First-principles data

Sr₄PbTi₃O₁₂ in P2₁, #4 by DFT (PBEsol) -> E_f -2.87 eV per atom
Nb₂PS in Pmm2, #25 by DFT (r2SCAN) -> E_f -1.14 eV per atom